- La₂Au₃Zn in Pmm2, #25: hybrid DFT (HSE06) density of states within about 0.2 eV of the Fermi level 0.583 states/eV per atom